{"formula": "Cr2SiOSe4", "sg": "P21, monoclinic", "xc": "r2SCAN+rVV10", "volume [Å3/atom]": 22}
{"formula": "LaCmAu2", "sg": "Amm2", "xc": "r2SCAN", "density ρ [g cm⁻³]": 12.25, "decomposition energy (negative if stable) [meV/atom]": 11, "E_coh [eV/atom]": 4.49, "DOS at the Fermi level [per eV per atom]": 0.63}
{"formula": "MgZr2SnO6", "sg": "R-3, rhombohedral", "xc": "r2SCAN+rVV10", "density ρ [g cm⁻³]": 4.84, "decomposition energy (negative if stable) [meV/atom]": 141, "E_coh [eV/atom]": 6.47}
{"formula": "LiGd2HI4", "sg": "Pmma, orthorhombic", "xc": "r2SCAN", "volume [Å3/atom]": 29}